Simulation summary

| compound | space group | system | method | remark | formation energy [eV] |
|---|---|---|---|---|---|
| monoclinic NbTaO5 | Pm, no. 6 | neutral oxygen vacancy (V_O) (next to 2 Nb and 1 Ta), relative to the pure elements, supercell of 28 atoms | LDA | - | 6.04 |
| WMoTe4 | P-6m2 | neutral Te vacancy (next to 3 Mo), 24-atom cell, from the pure elements | rev-vdW-DF2 | doubtful | 2.90 |
| rhombohedral GeSb2Se2Te2 | R3m, no. 160 | neutral tellurium vacancy (V_Te) (6-fold site), relative to the pure elements, supercell of 28 atoms | SevenNet-0 (machine-learned potential) | doubtful: it includes the strain energy of another functional's geometry | 1.27 |
| SiGe | Pmm2 | neutral Si vacancy (next to 3 Ge and 1 Si), 32-atom cell, Ge-rich | PBE | - | 2.98 |
| orthorhombic NbTa3O10 | Amm2, no. 38 | neutral tantalum vacancy (V_Ta) (site 1 of 3), relative to the pure elements, supercell of 28 atoms | PBE | - | 18.52 |
| collapsed tetragonal Ca122 | - | neutral iron vacancy (V_Fe), relative to the pure elements, supercell of 25 atoms | PBE | doubtful: it includes the strain energy of another functional's geometry | -0.19 |
| hexagonal TaHfN2 | P-6m2, no. 187 | neutral native nitrogen interstitial (N_i), relative to the pure elements, supercell of 36 atoms | PBEsol | doubtful: two programs disagree under PBEsol | 3.51 |
| tetragonal lanthanum copper oxysulfide | P4/nmm, no. 129 | neutral lanthanum vacancy (V_La), (001) biaxial strain ε = +1%, 32-atom cell, relative to the pure elements | PBEsol | - | 9.33 |
| HfTiO4 | C2/m | neutral O vacancy (site 1 of 4), 36-atom cell, from the pure elements | MACE-MPA-0 (machine-learned potential) | - | 5.44 |
| hexagonal WNbSe4 | P-6m2, no. 187 | neutral interstitial hydrogen atom (H_i), relative to the pure elements, supercell of 24 atoms | r2SCAN | doubtful: it includes the strain energy of another functional's geometry | -0.66 |
| monoclinic In2Ag3Au3 | P2, no. 3 | neutral silver antisite on the gold site (Ag_Au) (next to 6 Ag and 6 Au), relative to the pure elements, supercell of 32 atoms | optB88-vdW | doubtful: it includes the strain energy of another functional's geometry | -0.04 |
| rutile stannic oxide | - | neutral oxygen vacancy (V_O), 24-atom supercell, O-rich conditions | SevenNet-0 (machine-learned potential) | - | 4.35 |
| monoclinic Ti4GeSi7 | C2, no. 5 | neutral titanium vacancy (V_Ti) (site 3 of 3), relative to the pure elements, supercell of 24 atoms | PBE | doubtful: it includes the strain energy of another functional's geometry | 3.72 |
| trigonal MoSi3C4 | P3m1, no. 156 | neutral native carbon interstitial (C_i), relative to the pure elements, supercell of 32 atoms | PBE | - | 1.85 |
| 2H-aluminum nitride | - | neutral interstitial hydrogen atom (H_i), 36-atom supercell, Al-rich conditions | rSCAN | doubtful: it includes the strain energy of another functional's geometry | 2.96 |
| monoclinic AlInBN3 | Cm, no. 8 | neutral indium antisite on the aluminum site (In_Al) (site 1 of 2), relative to the pure elements, supercell of 36 atoms | BLYP+D3(BJ) | doubtful: it includes the strain energy of another functional's geometry | 4.65 |
| CsH2PO4 | P21/m | neutral Cs vacancy, 32-atom cell, from the pure elements | PBE+D3(BJ) | doubtful: it includes the strain energy of another functional's geometry | 5.70 |
| rhombohedral GeSi4C5 | R3m, no. 160 | neutral silicon vacancy (V_Si) (site 3 of 4), relative to the pure elements, supercell of 40 atoms | PBE+D3(BJ) | doubtful: it includes the strain energy of another functional's geometry | 7.19 |
| hexagonal MoNbSe4 | P-6m2, no. 187 | neutral molybdenum vacancy (V_Mo), relative to the pure elements, supercell of 24 atoms | r2SCAN+rVV10 | doubtful: it includes the strain energy of another functional's geometry | 5.45 |
| HfZr2CN2 | P-3m1 | neutral Zr vacancy, 24-atom cell, from the pure elements | vdW-DF-C09 | doubtful: it includes the strain energy of another functional's geometry | 5.44 |
| rhombohedral Zr3HfCN3 | R3m, no. 160 | neutral native carbon interstitial (C_i), relative to the pure elements, supercell of 32 atoms | MACE-MPA-0 (machine-learned potential) | - | 4.19 |
| trigonal ZrHfS2Te2 | P3m1, no. 156 | neutral hafnium antisite on the zirconium site (Hf_Zr), relative to the pure elements, supercell of 24 atoms | optB88-vdW | doubtful: it includes the strain energy of another functional's geometry | 0.05 |
| orthorhombic PtSnS3Se | Ima2, no. 46 | neutral sulfur antisite on the platinum site (S_Pt), relative to the pure elements, supercell of 24 atoms | PET-OMat-S (machine-learned potential) | - | 2.87 |
| CSi5 | P-6m2 | neutral Si-on-C antisite, 36-atom cell, C-rich | LAK | doubtful: it includes the strain energy of another functional's geometry | -1.94 |